{"compound": "ordered Zr₀.₂₅Ti₀.₇₅Se₂", "space_group": "No. 115", "system": "+1% biaxial strain in the (100) plane", "method": "MS2", "electronic density of states near the Fermi level (within about 0.4 eV) [states/eV per atom]": 0.310}
{"compound": "Fe-Pt compound FePt₃", "space_group": "No. 123", "system": "at 6 GPa", "method": "r²SCAN", "electronic density of states near the Fermi level (within about 0.4 eV) [states/eV per atom]": 0.690, "largest atomic spin magnetic moment [μB]": 3.506, "experimental value": "FePt3 (Cu3Au type, Pm-3m) at ambient pressure: ordered moment = 3.3 μB (for Fe, atomically ordered, neutron diffraction)"}
{"compound": "W₂MoReSe₈ (tungsten molybdenum rhenium selenide)", "space_group": "No. 6", "method": "r2SCAN+rVV10", "electronic density of states near the Fermi level (within about 0.4 eV) [states/eV per atom]": 0.271}
{"compound": "Pd3Ni5Si8", "space_group": "Pm", "system": "-3% biaxial strain in the (010) plane", "method": "GGA-PBE", "electronic density of states near the Fermi level (within about 0.4 eV) [states/eV per atom]": 0.282, "strain energy [meV atom⁻¹]": 13.26, "⟨σ_∥⟩ (tension positive) [GPa]": -5.099}